Simulation summary

DFT (r2SCAN) run on monoclinic hafnium oxide, complex of a Li interstitial and In incorporated on the Hf sublattice, charge state 0 (remark: such values missed their lab check) finished: O 1s initial-state CLS (binding-energy scale, perfect-crystal reference) of one atom at a distance of 3.0 Å from the defect centre = 0.04 eV, O 1s initial-state CLS (binding-energy scale, perfect-crystal reference) of one atom at a distance of 3.2 Å from the defect centre = -0.10 eV, O 1s initial-state CLS (binding-energy scale, perfect-crystal reference) of one atom at a distance of 3.6 Å from the defect centre = 0.00 eV, O 1s initial-state CLS (binding-energy scale, perfect-crystal reference) of one atom at a distance of 5.4 Å from the defect centre = 0.15 eV, O 1s initial-state CLS (binding-energy scale, perfect-crystal reference) of one atom at a distance of 5.7 Å from the defect centre = 0.11 eV
DFT (r2SCAN) run on monoclinic zirconia, complex of Ti incorporated on the Zr sublattice and Ge incorporated on the Zr sublattice, charge state -2 (remark: such values missed their lab check) finished: O 1s initial-state CLS (binding-energy scale, perfect-crystal reference) of one atom at a distance of 0.6 Å from the defect centre = -0.02 eV, oxygen 1s initial-state core-level shift (CLS) in binding energy with respect to the pristine crystal, for the one atom with the lower value among 2 inequivalent types 2.3 Å from the center of the defect = -0.36 eV, initial-state O 1s core-level binding energy shift relative to the pristine crystal for an atom 2.3 Å from the defect center (higher value of 2 inequivalent site types at that distance) = -0.18 eV, O 1s initial-state CLS (binding-energy scale, perfect-crystal reference) of one atom at a distance of 2.5 Å from the defect centre = -0.14 eV, O 1s initial-state CLS (binding-energy scale, perfect-crystal reference) of one atom at a distance of 2.8 Å from the defect centre = 0.01 eV, oxygen 1s initial-state core-level shift (CLS) in binding energy with respect to the pristine crystal, for the one atom with the lower value among 2 inequivalent types 2.9 Å from the center of the defect = -0.38 eV
DFT (r2SCAN) run on monoclinic gallium oxide, complex of Be incorporated on the Ga sublattice and Al incorporated on the Ga sublattice, charge state -1, at two Ga sites coordinated by 6 O at 1.94–2.07 Å and 4 O at 1.84–1.87 Å, respectively (remark: such values missed their lab check) finished: O 1s initial-state CLS (binding-energy scale, perfect-crystal reference) of one atom at a distance of 3.0 Å from the defect centre = -1.03 eV, O 1s initial-state CLS (binding-energy scale, perfect-crystal reference) of one atom at a distance of 3.5 Å from the defect centre = -0.49 eV
DFT (r2SCAN) run on cubic Y2O3 in Ia-3, vacancy of O next to a vacancy of Y, charge -3, on the Y site with 6 O at 2.28 Å (remark: such values missed their lab check) finished: mean initial-state O 1s binding energy shift of 2 atoms at 2.6 Å from the defect centre, relative to the pristine crystal = -1.40 eV, mean initial-state O 1s binding energy shift of 2 atoms at 3.1 Å from the defect centre, relative to the pristine crystal = -1.46 eV, O 1s initial-state CLS (binding-energy scale, perfect-crystal reference) of one atom at a distance of 3.5 Å from the defect centre = -0.72 eV, O 1s initial-state CLS (binding-energy scale, perfect-crystal reference) of one atom at a distance of 3.6 Å from the defect centre = -0.68 eV, O 1s initial-state CLS (binding-energy scale, perfect-crystal reference) of one atom at a distance of 3.7 Å from the defect centre = -0.66 eV, oxygen 1s initial-state core-level shift (CLS) in binding energy with respect to the pristine crystal, for the one atom with the lower value among 2 inequivalent types 3.8 Å from the center of the defect = -1.45 eV
DFT (r2SCAN) run on ordered Hf₀.₅Zr₀.₅O₂ in Pc, complex of Y incorporated on the Hf sublattice and C incorporated on the O sublattice, polar o-phase, (001) planes stacked Hf/Zr/Hf/Zr, q = +1, O site with 2 × d(Zr–O) of 2.04–2.16 Å and 1 × d(Hf–O) of 2.13 Å (remark: such values missed their lab check) finished: O 1s initial-state CLS (binding-energy scale, perfect-crystal reference) of one atom at a distance of 4.0 Å from the defect centre = 0.07 eV
DFT (r2SCAN) run on zircon-type hafnium silicate, complex of P incorporated on the Si sublattice and N incorporated on the O sublattice, charge state 0 (remark: such values missed their lab check) finished: O 1s initial-state CLS (binding-energy scale, perfect-crystal reference) of one atom at a distance of 1.9 Å from the defect centre = 0.55 eV, mean initial-state O 1s binding energy shift of 2 atoms at 2.1 Å from the defect centre, relative to the pristine crystal = 0.64 eV, mean initial-state O 1s binding energy shift of 2 atoms at 3.0 Å from the defect centre, relative to the pristine crystal = -0.06 eV, mean initial-state O 1s binding energy shift of 2 atoms at 3.1 Å from the defect centre, relative to the pristine crystal = -0.10 eV, O 1s initial-state CLS (binding-energy scale, perfect-crystal reference) of one atom at a distance of 3.2 Å from the defect centre = -0.06 eV, O 1s initial-state CLS (binding-energy scale, perfect-crystal reference) of one atom at a distance of 3.4 Å from the defect centre = 0.02 eV
DFT (r2SCAN) run on hexagonal La2O3 in P-3m1, Al on La's site next to Hf on La's site, charge -1 (remark: such values missed their lab check) finished: mean initial-state O 1s binding energy shift of 2 atoms at 4.1 Å from the defect centre, relative to the pristine crystal = -0.41 eV, O 1s initial-state CLS (binding-energy scale, perfect-crystal reference) of one atom at a distance of 5.3 Å from the defect centre = -0.30 eV
DFT (r2SCAN) run on alpha-alumina in R3̄c, complex of La incorporated on the Al sublattice and La incorporated on the Al sublattice, charge state 0 (remark: such values missed their lab check) finished: O 1s initial-state CLS (binding-energy scale, perfect-crystal reference) of one atom at a distance of 4.0 Å from the defect centre = 0.41 eV, O 1s initial-state CLS (binding-energy scale, perfect-crystal reference) of one atom at a distance of 4.2 Å from the defect centre = -0.45 eV, O 1s initial-state CLS (binding-energy scale, perfect-crystal reference) of one atom at a distance of 4.4 Å from the defect centre = 0.37 eV
DFT (r2SCAN) run on cubic scandium oxide in Ia3̄, complex of an O monovacancy and Mg incorporated on the Sc sublattice, Sc site (6 × O, 2.08–2.16 Å), q = +1 (remark: such values missed their lab check) finished: mean initial-state O 1s binding energy shift of 2 atoms at 2.0 Å from the defect centre, relative to the pristine crystal = 0.14 eV, O 1s initial-state CLS (binding-energy scale, perfect-crystal reference) of one atom at a distance of 2.4 Å from the defect centre = -0.08 eV, O 1s initial-state CLS (binding-energy scale, perfect-crystal reference) of one atom at a distance of 2.6 Å from the defect centre = -0.15 eV, O 1s initial-state CLS (binding-energy scale, perfect-crystal reference) of one atom at a distance of 3.0 Å from the defect centre = -0.13 eV, O 1s initial-state CLS (binding-energy scale, perfect-crystal reference) of one atom at a distance of 3.1 Å from the defect centre = 0.41 eV, O 1s initial-state CLS (binding-energy scale, perfect-crystal reference) of one atom at a distance of 3.2 Å from the defect centre = 0.58 eV
DFT (r2SCAN) run on low quartz (silica), complex of a Cu interstitial and Ge incorporated on the Si sublattice, charge state +1 (remark: such values missed their lab check) finished: O 1s initial-state CLS (binding-energy scale, perfect-crystal reference) of one atom at a distance of 3.2 Å from the defect centre = 2.07 eV, O 1s initial-state CLS (binding-energy scale, perfect-crystal reference) of one atom at a distance of 3.3 Å from the defect centre = 1.06 eV, O 1s initial-state CLS (binding-energy scale, perfect-crystal reference) of one atom at a distance of 3.4 Å from the defect centre = 1.20 eV, Si 2p initial-state CLS (binding-energy scale, perfect-crystal reference) of one atom at a distance of 3.4 Å from the defect centre = 0.77 eV, O 1s initial-state CLS (binding-energy scale, perfect-crystal reference) of one atom at a distance of 3.6 Å from the defect centre = 1.13 eV, Si 2p initial-state CLS (binding-energy scale, perfect-crystal reference) of one atom at a distance of 3.9 Å from the defect centre = 1.22 eV